Calculated properties

amorphous Ga-Zn mixed oxide with a molar Ga-to-Zn ratio of 5:1, Ga atom (bonded to 4 O; 3.28 Å from the defect) at interstitial H (charge -1; as a hydroxyl; nearest metals Ga at 2.6 Å, Zn at 2.7 Å, Ga at 3.1 Å, Ga at 3.2 Å and Ga at 3.3 Å) by DFT (r2SCAN) (remark: not checked against measurements; a learned potential made the glass; metals trap two of the electrons, and in HSE06 such forms are almost never as stable as charge +1; includes a lasting rearrangement of the glass; without the cell's charged background, about 0.2 eV higher per unit of positive charge; with the core hole its sign may differ) => initial-state Ga 1s core-level binding energy shift relative to the Ga average in the defect-free film 0.34 eV, ΔE_B(Ga 1s, initial state) with respect to the same site in the defect-free cell 0.04 eV
glassy Ga2O3, Ga atom (bonded to 5 O; 3.44 Å from the defect) at interstitial H (charge -1; as H on metal; nearest metals Ga at 1.5 Å, Ga at 1.9 Å, Ga at 2.9 Å, Ga at 3.2 Å and Ga at 3.3 Å) by DFT (r2SCAN) (remark: not checked against measurements; a learned potential made the glass; usually not the lowest form at this charge; without the cell's charged background, about 0.2 eV higher per unit of positive charge; with the core hole its sign may differ) => initial-state Ga 1s core-level binding energy shift relative to the Ga average in the defect-free film 0.39 eV, ΔE_B(Ga 1s, initial state) with respect to the same site in the defect-free cell -0.08 eV
amorphous InGaZnO4, Ga atom (bonded to 4 O; 3.22 Å from the defect) at an O vacancy holding one H (charge -1; as H on metal; the missing O was bonded to 1 In, 1 Ga and 1 Zn; nearest metals In at 1.9 Å, Ga at 2.1 Å, Zn at 2.1 Å, Ga at 2.8 Å and Ga at 3.2 Å) by DFT (r2SCAN) (remark: not checked against measurements; a learned potential made the glass; it may ionize in a larger cell; metals trap two of the electrons, and in HSE06 such forms are almost never as stable as charge +1; without the cell's charged background, about 0.2 eV higher per unit of positive charge; with the core hole its sign may differ) => initial-state Ga 1s core-level binding energy shift relative to the Ga average in the defect-free film -0.01 eV, ΔE_B(Ga 1s, initial state) with respect to the same site in the defect-free cell 0.05 eV
In-Ga-Zn oxide (amorphous, 1:2:1 metal atomic ratio), Ga atom (bonded to 4 O; 3.05 Å from the defect) at interstitial H (charge +1; as a hydroxyl; nearest metals Zn at 2.4 Å, In at 2.6 Å, In at 2.6 Å, Ga at 2.9 Å and Ga at 3.0 Å) by DFT (r2SCAN) (remark: not checked against measurements; a learned potential made the glass; without the cell's charged background, about 0.2 eV higher per unit of positive charge; with the core hole its sign may differ) => initial-state Ga 1s core-level binding energy shift relative to the Ga average in the defect-free film 0.12 eV, ΔE_B(Ga 1s, initial state) with respect to the same site in the defect-free cell 0.32 eV